According to r²SCAN+SOC, TiSn<sub>2</sub>Se<sub>6</sub> (R-3, no. 148) has a N(E) within ~0.2 eV of E<sub>F</sub> of 0.316 states/eV per atom.
At the PW91 level, ZrPtSi<sub>2</sub> (Pmc2<sub>1</sub>, no. 26) shows a N(E) within ~0.2 eV of E<sub>F</sub> of 0.519 states/eV per atom.
According to TPSS, B1 hafnium nitride (biaxially strained by -1.2% in the (001) plane) has a N(E) within ~0.2 eV of E<sub>F</sub> of 0.292 states/eV per atom and a mean Fermi velocity ⟨v<sub>F</sub>⟩ of 11.15 10⁵ m/s.
At the PBEsol level, Li<sub>2</sub>AgBi (Fm-3m, no. 225) (lattice parameters set to Li<sub>2</sub>AgSn values) shows a N(E) within ~0.2 eV of E<sub>F</sub> of 0.290 states/eV per atom and a mean Fermi velocity ⟨v<sub>F</sub>⟩ of 7.857 10⁵ m/s.
At the r2SCAN level, LaPd<sub>2</sub>Ge<sub>2</sub> (I4/mmm, no. 139) shows a N(E) within ~0.2 eV of E<sub>F</sub> of 0.506 states/eV per atom.
According to SCAN, ordered ZnS<sub>0.5</sub>Se<sub>0.5</sub> (R-3m, no. 166) has a N(E) within ~0.2 eV of E<sub>F</sub> of 0.143 states/eV per atom.
At the PBE level, ZrTa<sub>4</sub>C<sub>5</sub> (R-3m, no. 166) (at a pressure of 15 GPa) shows a N(E) within ~0.2 eV of E<sub>F</sub> of 0.268 states/eV per atom.
At the LDA level, TiSSe (P-3m1, no. 164) shows a N(E) within ~0.2 eV of E<sub>F</sub> of 0.292 states/eV per atom.
At the WC level, Li2HfVO4 (P4/mmm) shows a N(E) within ~0.2 eV of E<sub>F</sub> of 0.257 states/eV per atom, a spin polarisation near the Fermi level of 46.43 % and a largest local spin magnetic moment μ<sub>spin</sub> of 1.598 μB.
According to PBE+D3(BJ), Ga<sub>3</sub>SbTe<sub>6</sub> (R3m, no. 160) has a N(E) within ~0.2 eV of E<sub>F</sub> of 0.410 states/eV per atom.
According to AM05, Zr<sub>3</sub>O (R-3c, no. 167) ([0001] axis strained by +1.5%, remaining dimensions unchanged) (remark: doubtful) has a N(E) within ~0.2 eV of E<sub>F</sub> of 0.441 states/eV per atom.
According to PBE+D3(BJ), Cu<sub>2</sub>Sb<sub>2</sub>S<sub>5</sub> (P-3m1, no. 164) (remark: doubtful) has a N(E) within ~0.2 eV of E<sub>F</sub> of 0.600 states/eV per atom.